1. gaseous BiCl3⁺, doublet, cation of: bismuth trichloride: ωB97X-D3(BJ) shortest centre–ligand Bi–Cl bond distance 2.336 angstrom, longest Bi–Cl distance from the central atom to a ligand 2.493 angstrom, smallest Cl–Bi–Cl bond angle 63 degrees, maximum Cl-Bi-Cl angle 97 degrees